Calculations on the reaction Ir(cyclo[C(CH2CH2)CHCHCHCH])(chd)* → Ir(chd)* + cyclo[C(CH2CH2)CHCHCHCH]* on Ir(100) (chd: 1,3-cyclohexadiene) with harmonic transition-state theory on optB88-vdW//rev-vdW-DF2 (remark: the same calculation in rev-vdW-DF2 missed its lab check on barriers; an adsorbate's ring lies on the surface, and has nearly left its metal) yield a log10 of the forward rate constant in s⁻¹ (200 °C) of 4.5, a log10 of the forward rate constant in s⁻¹ (300 °C) of 6.0 and a log10 of the forward rate constant in s⁻¹ (400 °C) of 7.1. Calculations on Cu(CH₃C(CH₂)CH₃)* → Cu* + CH₃C(CH₂)CH₃* on the Al/Cu-terminated θ-CuAl₂(101) surface with harmonic transition-state theory on r2SCAN+rVV10//rev-vdW-DF2 (remark: the same calculation in rev-vdW-DF2 missed its lab check on barriers) yield a log10 of the forward rate constant in s⁻¹ (200 °C) of 6.2, a log10 of the forward rate constant in s⁻¹ (300 °C) of 7.2, a log10 of the forward rate constant in s⁻¹ (400 °C) of 8.0 and a log10 of the backward rate constant in s⁻¹ (300 °C, per site at unit coverages) of 8.4. With harmonic transition-state theory on r2SCAN+rVV10//rev-vdW-DF2, we obtain for the reaction Al(CH₃)₃Cl* → Al(CH₃)₃* + Cl* on Al-terminated D023-ZrAl₃(110) (remark: the same calculation in rev-vdW-DF2 missed its lab check on barriers) a log10 of the forward rate constant in s⁻¹ (200 °C) of 6.8, a log10 of the forward rate constant in s⁻¹ (300 °C) of 8.1, a log10 of the forward rate constant in s⁻¹ (400 °C) of 9.0 and a log10 of the backward rate constant in s⁻¹ (300 °C, per site at unit coverages) of 2.0. Calculations on the reaction Rh(hfac)(CO)2* + O* → Rh(CO)2* + CF3C(O)2CHC(CF3)O* on Rh(211) precovered with 5.6 O per nm² (1.78 nm² cell, hfac: hexafluoroacetylacetonate) with harmonic transition-state theory on rev-vdW-DF2 (remark: this method missed its lab check on clean surfaces' barriers; the layer rearranges into a higher form than its reference, and a lower one may exist; the barrier may be too low, as DFT didn't follow the whole path; DFT didn't follow the whole path; may be too fast, as any rise to the separated fragments isn't counted) yield a log10 of the forward rate constant in s⁻¹ (200 °C, per site at unit coverages) of 0.4, a log10 of the forward rate constant in s⁻¹ (300 °C, per site at unit coverages) of 2.4 and a log10 of the forward rate constant in s⁻¹ (400 °C, per site at unit coverages) of 3.9. With harmonic transition-state theory on optB88-vdW//rev-vdW-DF2, we obtain for the reaction CH3CH2NH2* → CH2CH2NH2* + H* on Co/Si-terminated CoSi2(110) (remark: the same calculation in rev-vdW-DF2 missed its lab check on barriers) a log10 of the forward rate constant in s⁻¹ (200 °C) of 1.8, a log10 of the forward rate constant in s⁻¹ (300 °C) of 3.5, a log10 of the forward rate constant in s⁻¹ (400 °C) of 4.8, a log10 of the backward rate constant in s⁻¹ (300 °C, per site at unit coverages) of 4.2 and a log10 of the reaction probability per collision from the gas (300 °C) of -2.9. Calculations on CO(ads) → C(ads) + O(ads) on Mo(110) covered with 6.2 I atoms nm⁻² (in-plane cell area 1.12 nm²) with harmonic transition-state theory on optB88-vdW//rev-vdW-DF2 (remark: the same calculation in rev-vdW-DF2 missed its lab check on clean surfaces' barriers; the barrier may be too high, as the path starts above the reactants' lowest state) yield a log10 of the forward rate constant in s⁻¹ (200 °C) of -1.4, a log10 of the forward rate constant in s⁻¹ (300 °C) of 0.9, a log10 of the forward rate constant in s⁻¹ (400 °C) of 2.6 and a log10 of the backward rate constant in s⁻¹ (300 °C, per site at unit coverages) of -9.2. With harmonic transition-state theory on r2SCAN+rVV10//rev-vdW-DF2, we obtain for the reaction Ru(acac)3* → Ru(CH₃C(O)CHC(CH₂)O)(acac)2* + H* on Ru(0001) precovered with 3.1 C₂H₅ per nm² (1.59 nm² cell, acac: acetylacetonate) (remark: the same calculation in rev-vdW-DF2 missed its lab check on clean surfaces' barriers; may be too fast, as any rise to the separated fragments isn't counted) a log10 of the forward rate constant in s⁻¹ (200 °C) of 8.4, a log10 of the forward rate constant in s⁻¹ (300 °C) of 9.1 and a log10 of the forward rate constant in s⁻¹ (400 °C) of 9.7. Calculations on the reaction Ru(tmm)(CO)3* → Ru(tmm)(CO)2* + CO* on Al-terminated RuAl(100) precovered with 16.1 H per nm² (1.61 nm² cell, tmm: trimethylenemethane) with harmonic transition-state theory on rev-vdW-DF2 (remark: this method missed its lab check on clean surfaces' barriers; may be too fast, as any rise to the separated fragments isn't counted) yield a log10 of the forward rate constant in s⁻¹ (200 °C) of 9.9, a log10 of the forward rate constant in s⁻¹ (300 °C) of 10.3, a log10 of the forward rate constant in s⁻¹ (400 °C) of 10.6 and a log10 of the reaction probability per collision from the gas (300 °C, if the layer doesn't block it) of 0.0. With harmonic transition-state theory on r2SCAN+rVV10//rev-vdW-DF2, we obtain for the dissociation of adsorbed CH₃CCH₂ into adsorbed CH₂CCH₂ and H on Mo/Si-terminated tetragonal MoSi₂(110) (remark: the same calculation in rev-vdW-DF2 missed its lab check on barriers) a log10 of the forward rate constant in s⁻¹ (200 °C) of 10.9, a log10 of the forward rate constant in s⁻¹ (300 °C) of 11.3, a log10 of the forward rate constant in s⁻¹ (400 °C) of 11.6 and a log10 of the backward rate constant in s⁻¹ (300 °C, per site at unit coverages) of 10.5. Calculations on hydrogen loss from adsorbed CH₃CH₂CHC (CH₃CH₂CHC* → CH₃CHCHC* + H*) on the Si/Ti-terminated C54-TiSi₂(131) slab with bulk axes a < b < c with harmonic transition-state theory on RPBE//rev-vdW-DF2 yield a log10 of the forward rate constant in s⁻¹ (200 °C) of 10.5, a log10 of the forward rate constant in s⁻¹ (300 °C) of 11.0, a log10 of the forward rate constant in s⁻¹ (400 °C) of 11.4 and a log10 of the backward rate constant in s⁻¹ (300 °C, per site at unit coverages) of 12.3. With harmonic transition-state theory on RPBE//rev-vdW-DF2, we obtain for the reaction Ni(CH2CHCH2)(Cp)* → Ni(Cp)* + CH2CHCH2* on Al/Ni-terminated NiAl(110) precovered with 22.4 Ni per nm² (in-plane cell area 0.94 nm²) (remark: the surface itself rearranges; may include the slab's own magnetism; the program warned about an electronic state; an adsorbate's ring lies on the surface, and has nearly left its metal; an adsorbed state may be short-lived; the layer rearranges into a higher form than its reference, and a lower one may exist; only an estimate, as no saddle converged; may be too fast, as any rise to the separated fragments isn't counted) a log10 of the forward rate constant in s⁻¹ (200 °C) of 8.7, a log10 of the forward rate constant in s⁻¹ (300 °C) of 9.4 and a log10 of the forward rate constant in s⁻¹ (400 °C) of 10.0. With harmonic transition-state theory on rev-vdW-DF2, we obtain for the transformation of surface-bound Hf(NH₃)I₄ into surface-bound Hf(NH₂)(HI)I₃ on the hafnium/nitrogen-terminated (100) face of HfN (remark: this method missed its lab check on barriers) a log10 of the forward rate constant in s⁻¹ (200 °C) of -2.5, a log10 of the forward rate constant in s⁻¹ (300 °C) of 0.0, a log10 of the forward rate constant in s⁻¹ (400 °C) of 1.8 and a log10 of the backward rate constant in s⁻¹ (300 °C) of 10.2. Calculations on the loss of one I atom from adsorbed SiIOCH(CH₃)₂ to the Si/Ti-terminated Ti₅Si₃(0001) surface, leaving SiOCH(CH₃)₂* and I* with harmonic transition-state theory on optB88-vdW//rev-vdW-DF2 (remark: the same calculation in rev-vdW-DF2 missed its lab check on barriers; the program warned about an electronic state) yield a log10 of the forward rate constant in s⁻¹ (200 °C) of 3.6, a log10 of the forward rate constant in s⁻¹ (300 °C) of 5.2, a log10 of the forward rate constant in s⁻¹ (400 °C) of 6.3 and a log10 of the backward rate constant in s⁻¹ (300 °C, per site at unit coverages) of -1.7. With harmonic transition-state theory on r2SCAN+rVV10//rev-vdW-DF2, we obtain for the reaction Ni(iPr-dad)* → Ni(CH3CH(CH3)NCHCHNC(CH3)CH3)* + H* on Ni/Si-terminated NiSi(010) (axes b < a < c) (iPr-dad: 1,4-diisopropyl-1,4-diazabutadiene) (remark: the same calculation in rev-vdW-DF2 missed its lab check on barriers; the surface itself rearranges) a log10 of the forward rate constant in s⁻¹ (200 °C) of 6.7, a log10 of the forward rate constant in s⁻¹ (300 °C) of 7.7 and a log10 of the forward rate constant in s⁻¹ (400 °C) of 8.4.